First-principles data

compound	space group	method	density of states within about 0.4 eV of the Fermi energy [states/eV per atom]
ordered HfS0.4Se1.2Te0.4	#156	BEEF-vdW	0.204